Simulation summary

zinc-blende CuI was studied in r²SCAN+rVV10, where its density equals 5.91 g/cm³, its energy above competing phases equals 26 meV/atom and its cohesive energy equals 2.96 eV/atom. Experimentally, it has a density of 5.67 g/cm³ (marshite) and a cohesive energy of 2.65 eV per atom.

LaPd3 (space group I4/mmm) was studied in phonons alone in r²SCAN, at 300 K, where its mean free path of electrons at 300 K in r2SCAN equals 5.1 nm.

Within r2SCAN, Ga2NbZr3 (space group P-3m1) is found to have an energy of formation of -0.48 eV/atom.

P2S6Sn2 (space group Pc) was studied in r²SCAN, static, by perturbation theory, where its powder-averaged static d equals 15.57 pm/V and its largest static d for like polarisations equals 26.83 pm/V.

B4Co4Y (space group P42/nmc) was studied in r2SCAN, where its volume equals 9.6 Å³/atom.

Within r²SCAN+rVV10, BiTeCl (space group Pnma) is found to have a density of 6.94 g/cm³, an energy above competing phases of 24 meV/atom and a cohesive energy of 2.81 eV/atom.

Within PBEsol, LaSi (space group Cmcm) is found to have an energy of formation of -0.77 eV/atom. Experimentally, LaSi (Pnma) has a formation enthalpy of -130 kJ/mol, or -0.65 eV/atom (298 K).

Within an independent-particle absorption spectrum (r²SCAN+rVV10, shifted to HSE06's gap), LaSbSr3Te3 (space group P4/mmm) is found to have a birefringence at 589 nm of 0.096, a refractive index at 589 nm of 3.07 and a theoretical height of the onset of absorption above the band gap of 0.01 eV.